Calculated properties

Ge4Si3C (Pm)
functional: optB88-vdW
calculated VBM–CBM gap: 0.0 eV

InYO2 (P6_3/mmc), at the lattice parameters of InBiO2
functional: r2SCAN
calculated VBM–CBM gap: 0.0 eV

GaBrCl2 (P1)
functional: HSE06+D3
calculated VBM–CBM gap: 4.5 eV

germanium ditelluride (Fdd2)
functional: B3LYP
calculated VBM–CBM gap: 1.7 eV
experiment: GeTe2 (amorphous): optical gap 0.85 eV (film, as-deposited by vacuum evaporation, Tauc plot)

CdB (R-3m), at the lattice parameters of MgB
functional: r²SCAN+rVV10
calculated VBM–CBM gap: 0.0 eV

AuAlSe2 (I-42d)
functional: r2SCAN
calculated VBM–CBM gap: 0.6 eV

Ba2TlO3Br (P4/nmm)
functional: HSE06
calculated VBM–CBM gap: 1.0 eV

Zr2CN (I41/amd)
functional: HSE06
calculated VBM–CBM gap: 0.0 eV

La4Zn (I4/mmm)
functional: BLYP
calculated VBM–CBM gap: 0.0 eV

Rb2AsOF5 (I4mm), -1% isotropic strain within the (110) plane
functional: HSE06
calculated VBM–CBM gap: 5.5 eV

Ba2SrO3 (Cmcm)
functional: LDA
calculated VBM–CBM gap: 2.5 eV

PbZn3STe3 (R3m), at the lattice parameters of HgZn3STe3
functional: HLE17
calculated VBM–CBM gap: 1.3 eV

VSnS2Se2 (Pm), under 6 GPa
functional: HSE06+D3(BJ)
calculated VBM–CBM gap: 0.0 eV

PbSi6C2Ge5 (R3m)
functional: HSE06
calculated VBM–CBM gap: 0.0 eV

KNa2Sb (Fm-3m), -0.8% isotropic strain within the (001) plane
functional: HSE06@PBE
calculated VBM–CBM gap: 1.5 eV
experiment: KNa2Sb (cubic, AlCu2Mn type, Fm-3m): band gap 1.0 eV (p-type)

Hf3W2 (R-3m), on the lattice of Ta3W2
functional: vdW-DF3-opt2
calculated VBM–CBM gap: 0.0 eV